r²SCAN gives an ordered alloy with C on 1 of 8 Al sites in AlN (P63mc) (wurtzite structure, neutral Al7CN8 cell of symmetry P3m1, in tension along [0001], other stresses relaxed) (remark: run without spin, though a magnetic state lies lower at the highest stress) a transverse strain ε_[2$\bar{1}$$\bar{1}$0] under an applied tensile strain of 8.4% of -1.3 %. r²SCAN gives a Zn atom (bonded to 4 O; 2.62 Å from the defect) at an O vacancy holding two H (charge +2; as one H on metal and a hydroxyl; the missing O was bonded to 2 Ga and 1 Zn; nearest metals Ga at 1.8 Å, Zn at 1.9 Å, Ga at 2.0 Å, Ga at 3.2 Å and Ga at 3.4 Å) in amorphous In-Ga-Zn oxide (In:Ga:Zn = 1:1:4) (remark: not checked against measurements; a learned potential made the glass; without the cell's charged background, about 0.2 eV higher per unit of positive charge; with the core hole its sign may differ) a ΔE$_B$(Zn 1s, initial state) with respect to the pristine-film Zn average of 0.09 eV and an initial-state ΔBE(Zn 1s) vs. the same atom without the defect of 0.14 eV. r2SCAN-D4//ωB97X-D3(BJ) predicts that the gas-phase dissociative ionization e⁻ + InBr3(thf) → InBr2(thf) + Br⁺ + 2 e⁻ (thf: tetrahydrofuran) (remark: not checked against measurements) has a thermochemical threshold E$_{th}$(0 K) of 15.20 eV. optB88-vdW//rev-vdW-DF2 predicts that CH$_2$CHCH on Si-terminated tetragonal MoSi$_2$(112) (remark: the same calculation in rev-vdW-DF2 missed its lab check) has a formation energy relative to CH$_4$(g) and H$_2$(g) of 2.33 eV. HSE06-D3(BJ) on r2SCAN+rVV10 geometries gives an antiparallel bilayer of GaSe-type AlS on H-MoTe2 in AbA CbbC stacking (sites lettered from the bottom, anions in capitals, strained to a common lattice) (remark: not checked against measurements) a ΔV (top vacuum − bottom vacuum) of 84.3 mV. r²SCAN predicts that a Zn atom (bonded to 5 O; to 6 O without the defect; 3.84 Å from the defect) at an O vacancy holding one H (charge +1; as H on metal; the missing O was bonded to 4 In; nearest metals In at 2.0 Å, In at 2.3 Å, In at 2.6 Å, In at 2.6 Å and In at 3.5 Å) in amorphous In-Ga-Zn oxide (In:Ga:Zn = 4:1:1) (remark: not checked against measurements; a learned potential made the glass; without the cell's charged background, about 0.2 eV higher per unit of positive charge; with the core hole its sign may differ) has a ΔE$_B$(Zn 1s, initial state) with respect to the pristine-film Zn average of -0.16 eV and an initial-state ΔBE(Zn 1s) vs. the same atom without the defect of 0.13 eV. RPBE on rescaled rev-vdW-DF2 geometries gives the Cu(110) slab with a single Ta-for-Cu substitution at 2.5 Å depth (remark: the same calculation in rev-vdW-DF2 missed its lab check on pure metals) an E$_f$(Ta_Cu) with respect to solid Ta and Cu of 0.96 eV and an energy of segregation from the corresponding site 3.7 Å deep to this site (negative if favorable) of -0.23 eV. ωB97M-V/SMD//B3LYP-D4 predicts that the aqueous cleavage of the Ge-N bond of Ge(OH)3-NHGeH3 (a cluster model of germanium oxynitride) by F⁻ (3 further explicit waters, etchant at 1 mol/L, associative path) (remark: this method missed its lab check) has a ΔG of the reactant complex vs. separated reactants (25 °C) of 23.4 kJ/mol, a relative Gibbs energy of TS1 (Ge-F formation, 25 °C, separated reactants taken as zero) of 31.1 kJ/mol, a Gibbs energy change from the separated reactants to the first intermediate (adduct) at 25 °C of 15.6 kJ/mol, a TS2 free energy referenced to the free reactants (H-transfer step, T = 25 °C) of 48.6 kJ/mol, a G$_{rel}$ of intermediate 2 (adduct, 25 °C, reference: reactants at infinite separation) of 43.6 kJ/mol and a relative free energy ΔG of the adduct INT3 at 25 °C with the separated reactants as reference of 31.4 kJ/mol. rev-vdW-DF2 predicts that O diffusing outward at the Rh(100) surface (the most weakly bound atom of an adsorbed layer of 10.4 O atoms/nm² (6 per cell), with the others left on the surface, from its most stable site up to 2.15 Å deep to that on the surface) (remark: not checked against measurements; the layer reconstructs the surface, and other reconstructions may be lower) has an overall activation energy (no ZPE) of 0.26 eV, a ZPE correction to the activation energy of -0.01 eV and a rate prefactor ν at 300 °C of 5.5e+12 s⁻¹. rev-vdW-DF2 predicts that Ir(MeCp)(cod) adsorbed on Ir(111) precovered with 5.6 NH per nm² (1.61 nm² cell, cod: 1,5-cyclooctadiene) (remark: this method missed its lab check on clean surfaces; the layer has a lower arrangement that the search missed; the search may have missed a lower arrangement of the layer; it binds differently on the clean surface) has an adsorption energy difference from the bare surface (positive if weaker) of 0.21 eV. r²SCAN gives a Zn atom (bonded to 4 O at 1.92 to 2.02 Å) in amorphous InGaZnO$_4$ (defect-free, quenched sample 4) (remark: such values missed their lab check; a learned potential made the glass) a C_Q(⁶⁷Zn) of 18.5 MHz and an asymmetry parameter of the nuclear quadrupole interaction of 0.34. ωB97M-V//r2SCAN+rVV10 gives the reaction N-H* + Mo(NtBu)2(NMe2)2 → N-Mo(NtBu)2(NMe2)* + HNMe2 (Mo(NtBu)2(NMe2)2 = bis(tert-butylimido)bis(dimethylamido)molybdenum) at a full inhibitor layer of acetic acid (bound by AcOH + NH2* → C2H3O2* + NH3; 4.3 per nm²) on amorphous Si$_3$N$_4$ with 4.3 NH$_2$ and 4.3 NH per 100 Å² of surface (1.16 nm² cell) (remark: not checked against measurements; an unconfirmed saddle; its edge-sharing tetrahedra may be unusually reactive; one patch of a glass that a learned potential made; the slab has a lower form) a transition-state energy referenced to the reactants at infinite separation of 0.98 eV and a ΔE$_{TS}$ = E$_{TS}$(with inhibitor) − E$_{TS}$(without inhibitor), best site on each surface of 1.40 eV. r2SCAN+rVV10 predicts that Mg-doped tetragonal (P42/nmc) Hf$_{0.5}$Zr$_{0.5}$O$_2$ with Mg on 3.12% of cation sites and compensating vacancies on 1.56% of O sites (clamped to the polar phase's (111) plane at +1% biaxial strain, in its own lowest orientation, one quasi-random Zr16Hf15MgO63 cell) (remark: the tetragonal cell is distorted, and is tetragonal only on average) has an effective coordination number of magnesium of 4.8, a mean Mg bond length of 2.068 Å, an effective coordination number of hafnium of 6.6, a mean Hf bond length of 2.131 Å, an effective coordination number of zirconium of 6.5 and a mean Zr bond length of 2.145 Å. transition-state theory with Eckart tunneling on PBE0-D3(BJ)//ωB97X-D3(BJ) gives the ligand-exchange pathway from MoO$_2$Br$_2$ + Si$_2$H$_6$ to MoH(O)$_2$Br + SiH$_3$SiH$_2$Br in the gas phase (remark: not checked against measurements) a log10 k$_{HPL}$ at 100 °C (k in cm³/molecule/s) of -28.7, a log10 k$_{HPL}$ at 200 °C (k in cm³/molecule/s) of -25.7, a log10 k$_{HPL}$ at 300 °C (k in cm³/molecule/s) of -23.7 and a log10 k$_{HPL}$ at 400 °C (k in cm³/molecule/s) of -22.3. RPBE ΔSCF on r2SCAN+rVV10 geometries gives a Cl atom (bonded to 3 Ru of the surface) of the adsorbed product of the step BCl3 → BCl2* + Cl* on clean Ru(0001) (coverage 0.99 per nm²) (remark: its lab check passed, but had no case like this; the product may have lower forms) a BE(Cl 2p3/2) relative to the Fermi edge with single-line experimental calibration of 199.06 eV. RPBE//rev-vdW-DF2 predicts that theta-CuAl2 (I4/mcm) (remark: not checked against measurements) has a Gibbs free energy of formation at 200 °C (harmonic approximation) of -0.153 eV/atom, a Gibbs free energy of formation at 300 °C (harmonic approximation) of -0.153 eV/atom and a Gibbs free energy of formation at 400 °C (harmonic approximation) of -0.153 eV/atom. r2SCAN+rVV10 predicts that the reaction [C7H18NSi]* + Hf(NMe2)4 → NMe2* + [C7H18NSi]Hf(NMe2)3* (Hf(NMe2)4 = tetrakis(dimethylamido)hafnium) at a full inhibitor layer of (diethylamino)trimethylsilane (bound by SiMe3(NEt2) → SiC7H18N* + ½ H2; 2.0 per nm²) on clean W(110) (1.48 nm² cell) (remark: not checked against measurements; an unconfirmed saddle) has a transition-state energy referenced to the reactants at infinite separation of 1.58 eV and a reaction barrier from the adsorbed state of 2.42 eV. r2SCAN+rVV10 predicts that a shorted capacitor of tetragonal (P4mm) KNbO3 (001) between TiC(001) electrodes (17 cation planes thick, ending in NbO2, rock-salt TiC strained to fit the film, abrupt single-domain model, planes counted from the interface that the polarization points away from) (remark: not checked against measurements; the electrode is strained by up to 8.1%) has a polar cation–anion offset (out of plane, cation plane no. 13) of 0.10 Å, a polar cation–anion offset (out of plane, cation plane no. 14) of 0.05 Å, a polar cation–anion offset (out of plane, cation plane no. 15) of 0.06 Å, a polar cation–anion offset (out of plane, cation plane no. 16) of 0.03 Å and a polar cation–anion offset (out of plane, cation plane no. 17) of -0.04 Å. r2SCAN ΔSCF predicts that the N$_{\mathrm{i}}$-N$_{\mathrm{i}}$ complex in gallium nitride (GaN) (charge +2, atom: N with 2 N at 1.29 to 1.37 Å and 1 Ga at 1.93 Å, part of the defect) (remark: such values missed their lab check) has an initial-state contribution to the N 1s core-level shift relative to the perfect crystal of 4.78 eV. r2SCAN on HSE06 geometries predicts that the V$_{\mathrm{O}}$-Al$_{\mathrm{Si}}$ complex in α-quartz silica (charge 0, spin 1/2, about C1 symmetry, nucleus: O with 2 Si at 1.60 to 1.62 Å, 1.6 Å from the atom with the most spin, the higher in isotropic coupling's size of 2 such) (remark: this charge is never the stable one; in a test radical the isotropic part was over 25% off the all-electron value) has an isotropic ¹⁷O HFCC of -76.8 MHz and a ¹⁷O dipolar hyperfine coupling T (A∥ = a$_{iso}$ + 2T) of -8.79 MHz. ωB97M-V without VV10//ωB97X-D3(BJ) gives gaseous GaH3(NHMe2) (name: (dimethylamine)trihydridogallium) (remark: not checked against measurements) an orientationally averaged static electronic polarizability of 10.5 Å³. DD-PBE0 on HSE06 geometries predicts that interstitial Fe in monoclinic HfO2 (P21/c) (charge +1, spin 3/2, about Ci symmetry, nucleus: Hf with 7 O at 2.04 to 2.24 Å, 3.8 Å from the atom with the most spin, mean of 2 alike) (remark: hardly checked against measurements for such a metal; the isotropic part lacks core polarization) has an isotropic hyperfine coupling constant of ¹⁷⁷Hf of 1.84 MHz and a ¹⁷⁷Hf anisotropic hyperfine parameter b (A∥ = a + 2b) of 0.20 MHz. optB88-vdW//rev-vdW-DF2 gives the reaction SiFI3* → SiI3* + F* on Si-terminated NbSi2(10-12) (remark: the same calculation in rev-vdW-DF2 missed its lab check; the path may rise further; only an estimate, as no saddle converged) a forward activation barrier from the adsorbed reactant of 0.31 eV and a transition-state energy referenced to the vapour-phase reactant of -0.51 eV. optB88-vdW//r2SCAN+rVV10 predicts that an inhibitor layer of bis(dimethylamino)dimethylsilane (bound by SiMe2(NMe2)2 + H* → SiC4H12N* + C2H7N) on TiN(111) ending in a complete oxygen layer at the would-be nitrogen sites, with every third O atom bonded to H (1.62 nm² cell) (remark: r2SCAN+rVV10 missed its lab check on layers' densities and losses; sensitive to the site; some protons have moved; this layer may not form) has a maximum coverage before sites run out or added molecules gain over 1.3 eV less than the first of 1.8 molecules per nm². r²SCAN gives an O atom (bonded to 2 In and 2 Ga; 3.79 Å from the defect) at interstitial H (charge -1; as a hydroxyl; nearest metals Zn at 2.3 Å, Zn at 2.4 Å, Ga at 2.5 Å, Ga at 2.6 Å and In at 2.6 Å) in amorphous In-Ga-Zn oxide (In:Ga:Zn = 3:1:1) (remark: such values missed their lab check; a learned potential made the glass; it may ionize in a larger cell; metals trap two of the electrons, and in HSE06 such forms are almost never as stable as charge +1) a C_Q(¹⁷O) of -1.99 MHz and an asymmetry parameter of the nuclear quadrupole interaction of 0.81. r²SCAN gives w-Al$_{0.67}$Sc$_{0.33}$N:(Zn,O) with Zn substituting 4.17% of cations and O substituting 4.17% of anions (stress-free, one quasi-random Al30Sc16Zn2N46O2 cell) an ε$_{11}$^S (static, ⊥ c) of 9.49 and a static dielectric constant parallel to c at constant strain, ε$_∥$^S of 14.29. PBE0-D3(BJ) predicts that gaseous GaH2(CF3) has an electric dipole moment of 2.36 D, an E(HOMO) of -8.68 eV, a calculated E$_{LUMO}$ − E$_{HOMO}$ of 6.39 eV, an E$_{ZPE}$ of 69.9 kJ/mol, a standard absolute molar entropy, 298 K of 340 J/(mol K) and a strongest IR band position (harmonic) of 1080 cm⁻¹. CCSD(T)//ωB97X-D3(BJ) predicts that the gas-phase dissociation Te(NH2)2 → Te(NH2) + NH2 (remark: not checked against measurements) has a bond cleavage energy at 0 K of 2.33 eV. RPBE//rev-vdW-DF2 predicts that SiH$_3$N(C(CH$_3$)(NCH$_3$))(CH$_3$)(ads) on Ni$_2$Si(100) with Ni surface termination (δ phase, axis convention b < a < c) (remark: the same calculation in rev-vdW-DF2 missed its lab check; some starts fell apart, so it may be short-lived) has an adsorbate binding energy (negative = attractive) of -1.46 eV and an E$_{form}$ using CH$_4$, NH$_3$, SiH$_4$ and H$_2$ gases as references of 3.81 eV. r²SCAN gives an O atom (neighbours Zn at 2.07 Å (which has 5 O), In at 2.10 Å (4 O), In at 2.21 Å (5 O), In at 2.22 Å (5 O); 3.75 Å from the defect) at interstitial H (charge -1; as H on metal; nearest metals In at 1.9 Å, In at 1.9 Å, Zn at 2.8 Å, Zn at 2.9 Å and In at 3.1 Å) in a-In-Zn-O (cation ratio In:Zn = 5:1) (remark: such values missed their lab check; a learned potential made the glass; usually not the lowest form at this charge; includes a lasting rearrangement of the glass) a C_Q(¹⁷O) of 2.02 MHz and an asymmetry parameter of the nuclear quadrupole interaction of 0.17. RPBE on r2SCAN+rVV10 geometries predicts that a single Mo adatom on free-standing pristine monolayer 1H-MoS$_2$ under 4% biaxial tensile strain (remark: the same calculation in r2SCAN+rVV10 missed its lab check; may not be converged) has a penetration transition-state energy vs. free atom of -0.98 eV. r²SCAN gives an unsupported nanowire of diameter 0.46 nm with its axis along [110], made of aluminum (Al) (Fm$\bar{3}$m) (3 atoms per repeat, 300 K, current along the wire) (remark: not checked against measurements) a Sharvin conductance at a Fermi-level offset of -0.2 eV of 4.91 G₀, a Sharvin conductance at a Fermi-level offset of -0.1 eV of 4.74 G₀, a Sharvin conductance at a Fermi-level offset of +0.1 eV of 4.07 G₀ and a Sharvin conductance at a Fermi-level offset of +0.2 eV of 3.29 G₀.